Calculated properties

crystal; space group; method; calculated E_gap [eV]
orthorhombic NiV2Si2; Immm, no. 71; optPBE-vdW; 0.00
rhombohedral NbLiSO6; R3, no. 146; HSE06; 3.83